SnS-type SnSiSSe monolayer with Si and Se on top and Sn and S on the bottom, relaxed from a polar start by HSE06 on r2SCAN+rVV10 geometries (remark: not checked against measurements; another form is lower than the polar one) => in-plane 2D polarization 497 pC/m, electrostatic potential step (vacuum above minus below) -1.006 V, effective charge of a metal atom over its polar displacement 4.3 e